With harmonic transition-state theory on RPBE//rev-vdW-DF2, we obtain for the H-elimination step cyclo[CCH<sub>2</sub>CH<sub>2</sub>CCHCH<sub>2</sub>CH<sub>2</sub>CH]* → cyclo[CCCH<sub>2</sub>CH<sub>2</sub>CCHCH<sub>2</sub>CH<sub>2</sub>]* + H* on an Ir(211) slab a log10 of the forward rate constant in s⁻¹ at 200 °C of 13.0, a log10 of the forward rate constant in s⁻¹ at 300 °C of 13.1, a log10 of the forward rate constant in s⁻¹ at 400 °C of 13.1 and a base-10 logarithm of the per-site reverse rate constant in s⁻¹ at 300 °C and unit coverages of 4.5.
Calculations on a vacancy on the silicon sublattice next to antisite carbon on the silicon sublattice in 4H-SiC (4H polytype, charge -2, spin 1, on the hexagonal site of Si and the quasi-cubic site of Si, about C1 symmetry, nucleus: C with 4 Si at 1.87 to 1.90 Å, 2.92 Å from the atom with the most spin, mean of 2 alike) with r2SCAN on HSE06 geometries (remark: in a test radical the isotropic part was over 25% off the all-electron value) yield an isotropic ¹³C hyperfine coupling constant of 11.4 MHz and a b(¹³C) (where A∥ = a + 2b) of 1.83 MHz.
With r2SCAN ΔSCF, we obtain for a vacancy on the silicon sublattice next to a fluorine atom occupying an oxygen lattice site in quartz (SiO<sub>2</sub>) [P3<sub>2</sub>21] (charge -3, atom: F with 1 Si at 1.58 Å, part of the defect) (remark: such values missed their lab check, which had only other elements; an unsure alignment) a ΔE<sub>B</sub>(F 1s) relative to F_O (q = +1) of -6.01 eV and an initial-state F 1s binding-energy shift with respect to the F_O defect with charge +1 of -6.20 eV.
With harmonic transition-state theory on rev-vdW-DF2, we obtain for CCHCHCHCC* + O* -> CCCHCHCC* + OH* on Mo (111) (remark: this method missed its lab check on barriers) a log10 of the forward rate constant in s⁻¹ at 200 °C, per site at unit coverages of 0.1, a log10 of the forward rate constant in s⁻¹ at 300 °C, per site at unit coverages of 2.4, a log10 of the forward rate constant in s⁻¹ at 400 °C, per site at unit coverages of 4.0 and a base-10 logarithm of the per-site reverse rate constant in s⁻¹ at 300 °C and unit coverages of 2.2.
Calculations on one H2O molecule in amorphous SiOC (9 at.% C, no H, modeled as Si<sub>42</sub>C<sub>10</sub>O<sub>64</sub>) (at the transition state in the bottleneck of one simulation cell, centered 2.4 Å from the nearest atom of the unperturbed glass, shortest contact H···O 1.98 Å) with r2SCAN+rVV10 (remark: the glass is a bond-switching model; for the intact gas, which may also react with the glass; the gas only turns or shifts at the saddle; the top is approximate, as no saddle converged) yield a 7th highest harmonic frequency from the guest-only partial Hessian of 230 1/cm and a 8th highest harmonic frequency from the guest-only partial Hessian of 100 1/cm.
With HSE06 on r2SCAN+rVV10 geometries, we obtain for an unsupported (001) nanosheet comprising 6 cationic layers of m-ZrO<sub>2</sub> (P21/c) (uncapped, biaxial strain: +3%) (remark: this method missed its lab check; the k-mesh can miss a band edge) an ionization energy (IE) from the bulk VBM to the mean vacuum level of the two faces of 8.09 eV.
With ωB97M-V//ωB97X-D3(BJ), we obtain for the gas-phase dissociation CHF2CH2⁻ (in loosely held pieces) → CHF2 + CH2⁻ (parent molecule: 2,2-difluoroethyl radical) (remark: not checked against measurements) a ΔE<sub>diss</sub>(0 K) of 5.65 eV.
Calculations on gaseous InMe(NMe3) (name: methyl(trimethylamine)indium) with ωB97M-V//ωB97X-D3(BJ) (remark: not checked against measurements) yield a vertical ionization potential of 6.70 eV and an adiabatic ionization potential of 6.41 eV.
Calculations on nitrogen at an interstitial site in corundum (Al<sub>2</sub>O<sub>3</sub>) (charge +2, spin 1/2, about C1 symmetry, nucleus: Al with 6 O at 1.79 to 2.13 Å, 2.91 Å from the atom with the most spin) with r2SCAN on HSE06 geometries (remark: a lower, rearranged state exists) yield an e²qQ/h of ²⁷Al of 7.23 MHz and an integrated spin magnetization in the atom's Voronoi volume of 0.006 electrons.
With r2SCAN meta-GGA, we obtain for vacancy-compensated Sc-doped Pca2₁ Hf<sub>0.5</sub>Zr<sub>0.5</sub>O<sub>2</sub>, Sc on 6.25% of cation sites and vacancies on 1.56% of O sites (stress-free, one Hf<sub>15</sub>Zr<sub>15</sub>Sc<sub>2</sub>O<sub>63</sub> SQS, homogeneous ferroelectric reversal, oxygen shifting across the cation planes via the Pbcm phase) (remark: the same calculation in r2SCAN+rVV10 missed its lab check; real films switch at far lower fields) a homogeneous-switching coercive field from the path's steepest slope, forward of 17.5 MV/cm and an E<sub>c</sub> (intrinsic, max. path slope, backward) of 17.2 MV/cm.
Calculations on an O atom (bonded to 1 In, 1 Ga and 1 Zn; 3.69 Å from the defect) at interstitial H (charge -1; as a hydroxyl; nearest metals Ga at 2.5 Å, Zn at 2.5 Å, In at 2.6 Å, In at 2.6 Å and Zn at 3.3 Å) in InGaZnO<sub>4</sub> quenched into the amorphous state at 3 K ps⁻¹ with HSE06 on r2SCAN geometries (remark: such values missed their lab check; a learned potential made the glass; it may ionize in a larger cell; metals trap two of the electrons, and in HSE06 such forms are almost never as stable as charge +1) yield a C_Q(¹⁷O) of 4.45 MHz.
Calculations on the reaction of H<sub>2</sub>SO<sub>4</sub>(aq) with the low-k SiOCH model cluster Si(OSiH<sub>3</sub>)<sub>2</sub>(CH<sub>3</sub>)-OSiH<sub>3</sub> that cleaves the Si–O bond (associative route in 1 M pre-associated etchant with 3 extra explicit solvent waters) with ωB97M-V/SMD//B3LYP-D4 (remark: this method missed its lab check) yield a ΔG<sub>RC</sub> relative to isolated reactants (T = 25 °C) of 34.6 kJ mol⁻¹, a free energy of TS1 (Si–O formation with H transfer) relative to the isolated reactants at 25 °C of 82.3 kJ mol⁻¹, a ΔG<sub>IM</sub> relative to the sum of the isolated reactants (adduct intermediate, T = 25 °C) of 76.5 kJ mol⁻¹, a ΔG(TS2, Si–O cleavage + H transfer) vs. separated reactants at 25 °C of 78.1 kJ mol⁻¹ and a relative Gibbs energy of the post-reaction complex (25 °C, separated reactants as zero) of 33.0 kJ mol⁻¹.
With r2SCAN meta-GGA, we obtain for a vacancy on the silicon sublattice next to a fluorine atom occupying an oxygen lattice site in N2 O1 Si2 [Cmc2<sub>1</sub>] (C1 geometry, q = -3) a F-Si bond distance at the defect site of 1.576 angstrom and a total magnetic moment (spin contribution) of 0 Bohr magnetons.
With ωB97M-V//r2SCAN+rVV10, we obtain for the reaction Y* + 3 F* + 3 C2H6(g) → Y vacancy + Y(C2H5)3(g) + 3 HF(g) at a top Y atom (originally bonded to 8 F) on YF<sub>3</sub> surface with (010) orientation (in-plane supercell area: 1.66 nm2) (remark: r2SCAN+rVV10 missed its lab check on which materials etch) a net reaction energy per atom removed of 14.85 eV.
With transition-state theory on rev-vdW-DF2//r2SCAN+rVV10, we obtain for the reaction MoO2Br* + H2 → MoHO2* + HBr on β-Si3N4(0001) with 6.0 OH and 6.0 NH per nm², carrying the product of O-H* + MoO2Br2 → O-MoO2Br* + HBr (in-plane cell area 1.50 nm², pressure of the gas 10 Pa) (remark: not checked against measurements; the reference surface relaxed to a lower form; the slab has a lower form) a log₁₀ of the net reaction rate per surface site (s⁻¹) at 150 °C, side reactions ignored of -14.5, a log₁₀ of the net reaction rate per surface site (s⁻¹) at 250 °C, side reactions ignored of -11.4, a log₁₀ of the net reaction rate per surface site (s⁻¹) at 350 °C, side reactions ignored of -9.2 and a log₁₀ of the net reaction rate per surface site (s⁻¹) at 450 °C, side reactions ignored of -7.6.
Calculations on (Ca, Zr)-codoped w-GaN with Ca on 4.17% and Zr on 4.17% of cation sites (0 GPa, one Ga<sub>44</sub>Ca<sub>2</sub>Zr<sub>2</sub>N<sub>48</sub> quasirandom supercell, spatially uniform +P to −P switching through P6_3/mmc) with r2SCAN+rVV10 (remark: this method missed its lab check; real films switch at far lower fields) yield a homogeneous-switching coercive field from the path's steepest slope, forward of 36.0 MV/cm and an E<sub>c</sub> (intrinsic, max. path slope, backward) of 34.9 MV/cm.
Calculations on the gas-phase DEA channel SiF<sub>3</sub>(O<sub>2</sub>CH) + e⁻ → SiF<sub>3</sub>⁻ + O<sub>2</sub>CH with B2GP-PLYP-D3(BJ)//ωB97X-D3(BJ) (remark: not checked against measurements) yield a thermochemical threshold E<sub>th</sub>(0 K) of 3.22 eV.
Calculations on the gas-phase reaction Al(NMe2)3 + H2O → Al(NMe2)2(OH) + HNMe2 with transition-state theory on ωB97M-V//PBE0-D3(BJ) (remark: not checked against measurements; the saddle lies below the separated products; the reactants first form a complex; the barrier from the reactants' complex may be much higher) yield a log10 of the pseudo-first-order rate constant in s⁻¹ at 100 Pa of co-reactant and 300 °C of 6.9 and a log10 of the pseudo-first-order rate constant in s⁻¹ at 100 Pa of co-reactant and 400 °C of 6.3.
Calculations on SiH2Cl2 adsorbed on Ni-terminated δ-Ni2Si(100) (axes b < a < c) precovered with 2.9 PF3 per nm² (1.05 nm² cell) with RPBE//rev-vdW-DF2 (remark: the same calculation in rev-vdW-DF2 missed its lab check on clean surfaces; the layer rearranges into a higher form than its reference, and a lower one may exist; it may split as it lands) yield a ΔE<sub>ads</sub> (negative for stable adsorption) of -0.36 eV and an adsorption energy difference from the bare surface (positive if weaker) of 0.66 eV.
With PBEsol + SOC + Landauer transport, we obtain for the Σ7 (321)[-111] symmetric tilt grain boundary in bcc W (remark: the same calculation in r2SCAN missed its lab check) a RA product of 1.28 fΩ m², a 1 − T̄ (T̄ = mean electron transmission probability) of 49.9 % and a Landauer conductance per unit cross-sectional area of 0.3895 ×10¹⁵ S/m².
With HSE06 on r2SCAN geometries, we obtain for an O atom (bonded to 4 In; 2.86 Å from the defect) at interstitial H (charge -1; as a hydroxyl; nearest metals In at 2.4 Å, In at 2.5 Å, In at 2.6 Å, In at 2.8 Å and In at 3.1 Å) in amorphous In<sub>2</sub>O<sub>3</sub> (remark: such values missed their lab check; a learned potential made the glass; the structure isn't a minimum in HSE06; metals trap two of the electrons, and in HSE06 such forms are almost never as stable as charge +1; includes a lasting rearrangement of the glass) a C_Q(¹⁷O) of 2.03 MHz.
Calculations on the reaction AsH3(g) → AsH2* + H* (dissociative adsorption; AsH2 goes to the Si atom and H to the Sn atom) at the two atoms of one dimer (bare Si and bare Sn) on clean Si(001)-(2×1) surface (2.36 nm² simulation cell) with r2SCAN+rVV10 yield a R(As-Si) in the transition-state geometry, new bond of 2.39 angstrom, a R(H-Sn) in the transition-state geometry, new bond of 2.13 angstrom, a R(As-H) in the transition-state geometry, bond broken of 1.74 angstrom and a lower bound on the imaginary frequency of the transition state of 822 1/cm.
Calculations on the reaction [C2H5O]* + HfI4 → I* + [C2H5O]HfI3 at a full inhibitor layer of ethanol (bound by EtOH + OH* → C2H5O* + H2O; 5.9 per nm²) on amorphous HfO2 with 6.7 OH per nm² (1.19 nm² cell) with HSE06-D3(BJ)//r2SCAN+rVV10 (remark: not checked against measurements; one patch of a glass that a learned potential made; other bonds change too) yield a reaction energy including product desorption, relative to the separated reactants of -0.09 eV.
With DD-PBE0 on HSE06 geometries, we obtain for O on P's site in zinc-blende InP [F-43m] (charge 0, spin 1/2, about Td symmetry, nucleus: In with 4 P at 2.56 to 2.58 Å, 6.38 Å from the atom with the most spin, mean of 12 alike) (remark: the isotropic part lacks core polarization) an isotropic hyperfine coupling constant a<sub>iso</sub> for ¹¹⁵In of 80.5 MHz and a b(¹¹⁵In) (A∥ = a + 2b) of 2.76 MHz.